monoclinic Hf3PtS8 (space group P2/m) was studied in TASK (remark: doubtful), where its hole effective mass (harmonic mean over directions) equals 0.814 m0.